- zirconium phosphite [P$\bar{3}$, #147]: r2SCAN+rVV10 B/G 1.12, v$_{l}$ 4.50 km/s, speed of sound (transverse waves) 2.88 km/s, v$_{m}$ 3.16 km/s, Debye temperature θ$_{D}$ 408 K, minimum lattice thermal conductivity κ$_{min}$ 1.1 W/m·K
- Sr$_{2}$Rh$_{3}$PtGe$_{4}$ (strontium rhodium platinum germanide) [P$\bar{4}$m2, #115]: r²SCAN (remark: metallic, and in good metals electrons carry most of the heat) B/G 4.24, v$_{l}$ 4.18 km/s, speed of sound (transverse waves) 1.77 km/s, v$_{m}$ 2.00 km/s, Debye temperature θ$_{D}$ 224 K, minimum lattice thermal conductivity κ$_{min}$ 0.61 W/m·K